| Formula | System | Functional | Remark | Activation barrier (from the adsorbed state) [eV] | Transition-state energy (relative to the separated reactants) [eV] | Reverse barrier (from the adsorbed products) [eV] | Overall barrier (largest rise from any state to a later one, desorption included) [eV] |
|---|---|---|---|---|---|---|---|
| low-cristobalite SiO$_2$(101) with 4.9 single silanol groups per square nanometre | reaction O-H* + Mn(iPr-amd)2 → O-Mn(iPr-amd)* + HiPr-amd (first ligand exchange; iPr-amd = N,N'-diisopropylacetamidinato), cell cross-section 1.63 nm² parallel to the surface | r²SCAN+rVV10 | this method missed its lab check on barriers; a lower path may exist; a second program differs on some of this step's energies | 0.15 | -1.11 | 0.57 | 0.87 |